Calculated properties

r²SCAN gives TiTa2Be2 in P4/mbm (spin-paired calculation) a D_calc of 10.23 g/cm^3, a cohesive energy (E_coh) of 5.76 eV/atom and a DOS(EF) of 1.13 per eV per atom.